crystal  symmetry  system  theory  result  experiment
SbAlO3  Cm  on the lattice of SbGaO3  HSE06  theoretical E_gap 4.0 eV  -
bcc Fe  -  ε_biax = +3% in the (110) plane  OFR2  electronic DOS in a window of about ±0.2 eV centered on the Fermi energy 0.901 states/eV per atom; average v_F 4.014 10⁵ m/s; spin polarization near the Fermi level 36.93 %; highest spin moment of any atom 2.249 Bohr magnetons; E(ε) − E(0) 18.48 meV atom⁻¹; direction-averaged in-plane stress σ_ip (positive for tension) 8.484 GPa  unstrained Fe (Im-3m): ordered moment = 2.18 μB (for Fe, net of 3d and 4s parts, neutron diffraction)